| formula | symmetry | case | theory | result |
|---|---|---|---|---|
| Zr<sub>6</sub>GeSb<sub>2</sub> | P-62c, hexagonal | - | DFT-PBEsol | formation enthalpy -0.70 eV per atom |
| V<sub>2</sub>ScSi<sub>4</sub> | I4/mmm, tetragonal | 8 GPa | PBEsol+DMFT | long-time d-shell moment in the paramagnet (maximum over sites) 0.186 μB; max. d-shell μ<sub>inst</sub> 1.807 μB; m*/m<sub>band</sub> 1.156 |
| Al<sub>2</sub>GaFe<sub>5</sub> | P4<sub>2</sub>/mmc, tetragonal | - | TM | magnetic moment 0.51 Bohr magnetons per atom |
| AuMgSb | P6<sub>3</sub>/mmc, hexagonal | - | DFT-PBEsol | mean density of states in a window of roughly ±0.2 eV centred on E<sub>F</sub> 0.321 states/eV per atom |